DFT results

Crystal; Case; Functional; Remark; Core-level Zn 2p3/2 binding energy (from the vacuum level of the adsorbate-free surface, calibrated to one measured line) [eV]
pristine surface of amorphous InGaZnO4; "surface Zn atom (bonded to 3 O, and to Xe of the adsorbate; 1.9 Å below the adsorbate-free surface's top heavy atom) beside reacted XeF2 (split into Xe (on Zn) and 2 × F (on Ga)), adsorbed at an areal density of 0.86/nm²"; HSE06 ΔSCF on r2SCAN+rVV10 geometries; "its lab check passed, but had no case like this; one small patch, and a learned potential made the glass; its calibration, in a metal, may not carry over; other products may be lower"; 1027.90
hydroxylated wurtzite ZnO(0001) surface with 5.6 OH per nm² in bridge sites; "Zn atom (in C2H5Zn; bonded to C, and to 2 O of the surface) of the adsorbed product of the step O-H* + ZnEt2 → O-ZnEt* + C2H6, adsorbed at an areal density of 0.92/nm²"; PBEsol ΔSCF on r2SCAN+rVV10 geometries; "its lab check passed, but had no case like this; the slab has an unscreened polarization field; the slab's own field lowers the top's lines by roughly 0.2 eV against the substrate's; its calibration, in a metal, may not carry over; the product may have lower forms"; 1024.76